First-principles data

When Pca2₁ Hf0.5Zr0.5O2 with 6.25% Ce on the cation sites ((111) film at 0% biaxial strain, one quasi-random Hf15Zr15Ce2O64 cell, uniform polarization reversal with oxygen crossing the cation planes, through Pbcm) is calculated with HSE06 on r2SCAN+rVV10 geometries, the computed electronic band gap (at the transition state) is 3.96 eV.

When an AbA-BaB-AbA-stacked MoS2/WS2/WS2 heterotrilayer (bottom layer first) (sites lettered from the bottom, anions in capitals, strained to a common lattice) is calculated with HSE06 on r2SCAN+rVV10 geometries (remark: not checked against measurements), the computed electronic band gap is 1.45 eV.

We ran r2SCAN+rVV10 on monoclinic (P21/c) HfO2 with Zr on 25% of cation sites, the dopants filling adjacent cation planes in turn, normal to the polar phase's b axis (stress-free, Hf24Zr8O64 cell) and found that its computed electronic band gap (counting any defect levels) is 4.43 eV.

We ran DFT (LDA) on the polar Pca2₁ phase of Hf0.5Zr0.5O2 with 6.25 cat.% La and compensating vacancies on 1.56% of O sites ((111) film at -3% biaxial strain, one quasi-random Hf15Zr15La2O63 cell) (remark: not checked against measurements) and found that its computed electronic band gap (counting any defect levels) is 3.68 eV.

We ran HSE06 on r2SCAN+rVV10 geometries on cation-codoped polar orthorhombic ZrO2 containing Ga (3.12% of cation sites) and Ta (3.12% of cation sites) (stress-free, one quasi-random Zr30GaTaO64 cell) (remark: not checked against measurements) and found that its computed electronic band gap (counting any defect levels) is 5.23 eV.

When polar orthorhombic (Pca21) HfO2 with Zr on 75% of the cation sites (stress-free, one quasi-random Zr24Hf8O64 cell) is calculated with DFT-r2SCAN, the computed electronic band gap (counting any defect levels) is 4.47 eV.

When layered hexagonal (held flat) AlN with La on 8.33% of the cation sites (clamped to the wurtzite phase's (0001) plane at +2% biaxial strain, one quasi-random Al44La4N48 cell) is calculated with DFT-PBEsol (remark: the same calculation in HSE06 missed its lab check), the computed electronic band gap (counting any defect levels) is 2.36 eV.

When Te:Hf0.5Zr0.5O2 in the non-polar Pbcn phase, 3.12% Te on cation sites (stress-free, one quasi-random Zr16Hf15TeO64 cell) is calculated with HSE06 on r2SCAN+rVV10 geometries (remark: not checked against measurements), the computed electronic band gap (counting any defect levels) is 4.61 eV.